Computed values

Task: estimate the r2SCAN result for Zr2Ni2Si (Immm).
Answer: N(E) within ~0.2 eV of E_F 0.774 states/eV per atom, direction-averaged Drude plasma frequency 3.992 eV and ρ × λ (directional average) 11.64 10⁻¹⁶ Ω m²

Task: estimate the r2SCAN result for HgGa4Sb4Te (R3m).
Answer: a 4.377 Å, unit-cell edge length c 54.29 Å, density 6.052 g/cm^3 and mean nearest-neighbour distance 2.664 Å

Task: estimate the PBEsol result for rhombohedral Rb2InBiCl6 (R3).
Answer: static dielectric constant κ 16

Q: What does vdW-DF3-opt2 give for Ta2ZrTiN4 (P3m1)?
A: The formation energy from the elements is -1.6 eV atom⁻¹.

Task: estimate the PBEsol result for alpha-PbO2-type GeO2 (Pbcn) (-1.5% biaxial strain in the (001) plane).
Answer: E_strained − E_unstrained 5.908 meV atom⁻¹ and mean in-plane normal stress in the tension-positive convention -7.012 GPa

Q: What does mTASK give for rhombohedral ordered Cd0.4Zn0.6S0.4Se0.6 (R3m)?
A: The hole eff. mass (directional harmonic avg.) is 0.514 mₑ.

Task: estimate the r2SCAN result for orthorhombic Zr2VB4 (Immm) (biaxial ε_∥ = +2.4%, (001) plane).
Answer: N(E) within ~0.2 eV of E_F 0.481 states/eV per atom, E_strained − E_unstrained 15.22 meV atom⁻¹ and mean in-plane normal stress in the tension-positive convention 8.891 GPa

Q: What does HSE12 give for monoclinic Sr2LuWO6 (C2/m) (+4.5% [100]/[010] shear strain)?
A: The N(E) within ~0.2 eV of E_F is 0.253 states/eV per atom, the E_strained − E_unstrained is 4.916 meV atom⁻¹ and the tangential stress is 1.704 GPa.

Task: estimate the PET-OMAD-S (machine-learned potential) result for monoclinic Pd5PtAg2 (P2/m).
Answer: formation energy from the elements 0.0 eV atom⁻¹

Task: estimate the PBEsol result for rhombohedral AuSn2 (R-3m).
Answer: a 4.890 Å, unit-cell edge length c 10.73 Å, density 9.740 g/cm^3 and mean nearest-neighbour distance 2.802 Å
Experimentally, AuSn2 (Pbca) has a density of 10.168 g/cm³ (296.9 K, specific gravity of alloy at this composition).

Q: What does rMS-RPBEl give for orthorhombic Co5As (Cmmm) (remark: doubtful: it includes the strain energy of another functional's geometry)?
A: The formation energy from the elements is 0.0 eV atom⁻¹.

Q: What does PBEsol give for LiTiPtAl (F-43m)?
A: The G_H is 89.38 GPa, the VRH Young's modulus is 223.0 GPa, the single-crystal elastic constant C11 is 216.9 GPa, the single-crystal elastic constant C12 is 112.0 GPa and the single-crystal elastic constant C44 is 127.7 GPa.